{"compound": "Mo2NbSe8W", "space_group": "No. 44", "system": "-0.75% biaxial strain in the (010) plane", "method": "PBE+D3(BJ)", "atomic volume [Å^3/atom]": 19.8}
{"compound": "Ba2BiO6Ta", "space_group": "No. 123", "method": "DFT (PBEsol)", "formation energy from the elements [eV per atom]": -2.43}
{"compound": "CdSeTeZn", "space_group": "No. 156", "method": "DFT (r2SCAN)", "theoretical bandgap energy [eV]": 1.11}
{"compound": "AgAu2N", "space_group": "No. 123", "system": "-1% biaxial strain in the (001) plane", "method": "DFT (PBE)", "mean in-plane stress σ∥ (positive = tensile) [GPa]": -2.563}
{"compound": "Hf2VC3", "space_group": "C2/m", "system": "+2% uniaxial strain along [010], other dimensions held", "method": "DFT (PBE)", "DOS within ~0.4 eV of EF [states/eV per atom]": 0.387, "uniaxial stress (tension positive) [GPa]": 9.149}
{"compound": "GaIn3SSe3", "system": "freestanding sheet, -1.5% biaxial strain in its plane", "method": "MS2", "average electron effective mass [mₑ]": 0.25}
{"compound": "Br2CdHgI2", "space_group": "No. 115", "system": "-1% uniaxial strain along [110]", "method": "PBE+D3", "theoretical minimum direct band gap [eV]": 1.183}
{"compound": "ordered In0.25Al0.75N", "space_group": "No. 156", "system": "at 8 GPa", "method": "DFT (PBEsol)", "unit cell dimension a [Å]": 3.162, "lattice constant c [Å]": 10.33, "mass per unit volume [g/cm³]": 4.677, "mean nearest-neighbour distance [Å]": 1.890, "d_min(N–first shell) [Å]": 1.849, "largest N–ligand distance in the first coordination shell [Å]": 2.150}